{"compound": "PtTe", "space_group": "P63/mmc", "method": "r2SCAN", "modulus of rigidity (G) [GPa]": 10, "E [GPa]": 30}
{"compound": "Pb₁₃Cu₂Pd₁₁Zr₁₃", "space_group": "R3", "method": "r2SCAN", "formation energy [eV per atom]": -0.55}